First-principles data

When ordered KSnAs₀.₅Sb₀.₅ (P3m1, #156) (+2% uniaxial strain parallel to [11̄00]) is calculated with PBE, the avg. transverse strain ε_T is -0.543 %.
When GeScSbTe₄ (I4̄m2, #119) (-0.75% uniaxial strain parallel to [001]) is calculated with PBE, the avg. transverse strain ε_T is 0.067 %.
When Pd₆GeSi₂ (P6̄, #174) (-0.75% uniaxial strain parallel to [0001]) is calculated with PBE, the avg. transverse strain ε_T is 0.297 %.
When BaSr₂O₃ (P3̄m1, #164) (-1% uniaxial strain parallel to [0001]) is calculated with PBEsol, the avg. transverse strain ε_T is 0.286 %.
When W2MoN3 (P-6m2) (-1% uniaxial strain along [1-100]) is calculated with PBEsol, the avg. transverse strain ε_T is 0.244 %.
We ran PBE on ordered TlIn₀.₅Ga₀.₅Se₂ (I4̄2m, #121) (+1.5% uniaxial strain parallel to [001]) and found that its avg. transverse strain ε_T is -0.342 %.
When Sc₃BiO₆ (R3, #146) (+1% uniaxial strain parallel to [0001]) is calculated with PBEsol, the avg. transverse strain ε_T is -0.242 %.
When RuIn₃ (P4₂/mnm, #136) (+3% uniaxial strain parallel to [001]) is calculated with r2SCAN, the avg. transverse strain ε_T is -0.853 %.
We ran PBE on ordered In₁.₅Ga₀.₅S₃ (R3, #146) (+0.75% uniaxial strain parallel to [112̄0]) and found that its avg. transverse strain ε_T is -0.261 %.
When Ba₃In₂O₆ (I4/mmm, #139) (+1.2% uniaxial strain parallel to [001]) is calculated with PBEsol, the avg. transverse strain ε_T is -0.282 %.
When RuIrCo (P3m1, #156) (-1% uniaxial strain parallel to [112̄0]) is calculated with PBEsol, the avg. transverse strain ε_T is 0.232 %.
We ran PBEsol on Au₄CuAgSn₆ (P3m1, #156) (+1% uniaxial strain parallel to [0001]) and found that its avg. transverse strain ε_T is -0.288 %.